Computed values

α-cristobalite SiO2(101) with 4.9 Q³ silanols/nm², V atom (in ClH2NOV; bonded to O, N and Cl, and to O of the surface) of the adsorbed product of the step O-VOCl2* + NH3 → O-VOCl(NH2)* + HCl (earlier: VOCl3 binds at O-H and loses Cl as HCl), surface concentration Γ = 0.61 nm⁻²
functional: r2SCAN ΔSCF on r2SCAN+rVV10 geometries
remark: not checked against measurements; the product may have lower forms; less sure for a transition metal in a compound
initial-state part of the V 2p3/2 shift (relative to V bonded to O and 3 Cl in gaseous VOCl3): -0.47 eV